According to r²SCAN+rVV10, Pb3ZrTi2O9 in Pmm2 has a calculated Eg (direct) of 2.638 eV.
At the DFT-PBE level, K4LiInF8 in C2/m shows a CBM effective mass of 0.86 m₀.
At the DFT-PBEsol level, ordered W0.5Mo0.5N in No. 25 shows an a of 2.843 Å, a length of lattice vector b of 2.850 Å, a unit-cell edge length c of 4.928 Å, a calculated density of 12.80 g cm⁻³, a mean nearest-neighbour distance of 2.158 Å and a minimum first-shell coordination distance d_min of W of 2.143 Å.
At the DFT-PBEsol level, Zn2HgCdS4 in No. 156 (+2% biaxial strain in the (10-10) plane) (remark: without LO-TO splitting) shows a highest Γ-point phonon frequency of 321 cm^-1.
According to DFT (r2SCAN), PtCoFe6 in No. 123 (remark: doubtful: it includes the strain energy of another functional's geometry) has a ΔHf of -0.16 eV per atom.
At the PET-OMAD-S (machine-learned potential) level, HfSiGe2 in No. 156 (remark: doubtful: it relaxed to a cell whose proportions differ from the given one's by over 8%) shows an atomic volume of 23.7 Å³/atom.
At the HSE06@PBE level, pyrochlore Y2Hf2O7 in Fd-3m (-3% biaxial strain in the (001) plane) shows a calculated Eg (direct) of 4.631 eV.
According to hybrid DFT (HSE06), TiSi5N8 in No. 82 (at 3 GPa) has a calculated Eg (direct) of 4.298 eV.
According to DFT (r2SCAN), CsTlPtCl3Br3 in R3m has a lowest zone-centre optic mode frequency (negative when imaginary) of 20.65 cm^-1.
At the DFT-PBEsol level, Hg2Cd2S3Se in No. 156 shows an atomic volume of 26.0 Å³/atom.
According to SevenNet-0 (machine-learned potential), ordered Sn0.125Ge0.125Si0.75 in No. 160 (+3.6% biaxial strain in the (0001) plane, other dimensions held) has a lowest zone-centre optic mode frequency (negative when imaginary) of 103.2 cm^-1.
According to DFT (r2SCAN), Ti3TaSi2Ge2 in No. 47 (+1.5% uniaxial strain along [010]) has an atomic volume of 15.7 Å³/atom.
According to PBE+D3(BJ), B4N3P in No. 25 (remark: doubtful) has a hole effective mass mh* harmonically averaged over directions of 0.445 m₀.
At the MACE-MPA-0 (machine-learned potential) level, Hf3GeO8 in No. 115 (at 12 GPa) shows an atomic volume of 10.4 Å³/atom.
According to BLYP, HfMoN2 in P-6m2 (+1% biaxial strain in the (0001) plane) has a calculated bandgap of 0.00 eV.
According to DFT-PBEsol, zinc-blende CdS in F-43m (-1.5% biaxial strain in the (001) plane, other dimensions held) has a calculated bandgap of 0.94 eV. In the lab, unstrained CdS (sphalerite, F-43m) shows a band gap of 2.42 eV (298 K).